Calculated properties

compound & space group & method & result \\
\hline
Cs2KInH4 & Cm & EV93 & hole mass (harmonic mean over directions) 0.566 m_e \\
Ca3V2O7 & I4/mmm & SOGGA11 & net moment 0.01 μB per atom \\